{"formula": "CdF6Hf", "sg": "P4/mmm, No. 123", "case": "-2.25% biaxial strain in the (001) plane", "xc": "DFT (r2SCAN)", "remark": "doubtful: differences from other cells or methods may come from unequal k-meshes, smearings or other settings", "R(589 nm) [%]": 2.557, "refractive index n (λ = 589 nm)": 1.381, "extinction coefficient k at 589 nm": 0.003}
{"formula": "KBa2O6I", "sg": "R-3", "xc": "hybrid DFT (HSE06)", "V/N [Å³/atom]": 16.3}